First-principles data

formula  system  theory  remark  result
amorphous indium gallium zinc oxide with an atomic ratio of In:Ga:Zn = 1:1:2  Zn atom (neighbours O at 1.91, 1.96 and 1.99 Å; H at 1.69 Å; nearest metal Zn at 2.87 Å; 1.69 Å from the defect) at interstitial H (charge -1; as H on metal; nearest metals Zn at 1.7 Å, Zn at 1.7 Å, Zn at 2.7 Å, In at 2.9 Å and Zn at 3.0 Å)  LAK on r2SCAN geometries  such values missed their lab check; a learned potential made the glass; usually not the lowest form at this charge  C_Q (e²qQ/h) of ⁶⁷Zn -17.1 MHz; EFG asymmetry parameter η 0.53
amorphous In-Zn mixed oxide with a molar In-to-Zn ratio of 1:3  Zn atom (bonded to 4 O; 3.47 Å from the defect) at an O vacancy (charge 0; the missing O was bonded to 1 In and 3 Zn; nearest metals In at 1.7 Å, Zn at 1.8 Å, Zn at 1.9 Å, Zn at 2.3 Å and Zn at 3.4 Å)  HSE06 on r2SCAN geometries  such values missed their lab check; a learned potential made the glass; the sign means little, as η is near 1  C_Q (e²qQ/h) of ⁶⁷Zn -10.5 MHz
amorphous Ga-Zn mixed oxide with a molar Ga-to-Zn ratio of 1:5  Zn atom (bonded to 4 O; 3.66 Å from the defect) at interstitial H (charge -1; as H on metal; nearest metals Ga at 1.6 Å, Zn at 2.0 Å, Zn at 2.8 Å, Zn at 2.9 Å and Zn at 3.1 Å)  HSE06 on r2SCAN geometries  such values missed their lab check; a learned potential made the glass; usually not the lowest form at this charge; includes a lasting rearrangement of the glass  C_Q (e²qQ/h) of ⁶⁷Zn -14.6 MHz
amorphous In-Zn oxide (In:Zn = 1:1)  Zn atom (bonded to 4 O; 2.31 Å from the defect) at interstitial H (charge +1; as a hydroxyl; nearest metals Zn at 2.2 Å, Zn at 2.3 Å, In at 2.4 Å, Zn at 2.8 Å and In at 2.9 Å)  r²SCAN  such values missed their lab check; a learned potential made the glass  C_Q (e²qQ/h) of ⁶⁷Zn 21.8 MHz; EFG asymmetry parameter η 0.22
amorphous In-Ga-Zn oxide (In:Ga:Zn = 5:1:3)  Zn atom (bonded to 3 O; to 4 O without the defect; 1.77 Å from the defect) at an O vacancy (charge 0; the missing O was bonded to 2 In and 2 Zn; nearest metals In at 1.4 Å, Zn at 1.8 Å, Zn at 2.6 Å, In at 2.6 Å and Zn at 3.1 Å)  HSE06 on r2SCAN geometries  such values missed their lab check; a learned potential made the glass  C_Q (e²qQ/h) of ⁶⁷Zn -6.9 MHz
InGaZnO$_4$ in a low-density amorphous state at 5.53 g/cm³  Zn atom (bonded to 5 O; 3.93 Å from the defect) at interstitial H (charge +1; as a hydroxyl; nearest metals Zn at 2.3 Å, Ga at 2.5 Å, In at 2.6 Å, Zn at 2.8 Å and In at 2.9 Å)  r²SCAN  such values missed their lab check; a learned potential made the glass  C_Q (e²qQ/h) of ⁶⁷Zn 21.3 MHz; EFG asymmetry parameter η 0.36
amorphous Ga-Zn mixed oxide with a molar Ga-to-Zn ratio of 1:1  Zn atom (bonded to 4 O at 1.95 to 2.11 Å), defect-free quenched configuration #2  r2SCAN with semicore states  such values missed their lab check; a learned potential made the glass  C_Q (e²qQ/h) of ⁶⁷Zn -23.9 MHz
amorphous indium gallium zinc oxide with an atomic ratio of In:Ga:Zn = 1:3:6  Zn atom (bonded to 4 O; to 3 O without the defect; 3.42 Å from the defect) at an O vacancy (charge +2; the missing O was bonded to 1 Ga and 3 Zn; nearest metals Ga at 2.1 Å, Zn at 2.4 Å, Zn at 2.4 Å, Zn at 2.6 Å and Zn at 2.9 Å)  LAK on r2SCAN geometries  such values missed their lab check; a learned potential made the glass; includes a lasting rearrangement of the glass  C_Q (e²qQ/h) of ⁶⁷Zn 34.0 MHz